We ran SevenNet-l3i5 (machine-learned potential) on rhombohedral Ge3Sn3N8 [R-3m] and found that its V/N is 12.0 Å³ per atom.